DFT results

With DFT-r2SCAN, we obtain for a Si_{Sb} center (site 4 of 4) in ordered Ga₀.₃₇₅Al₀.₆₂₅As₀.₅Sb₀.₅ (R3m, rhombohedral) (1 in 12) a substitutional energy of 1.13 eV.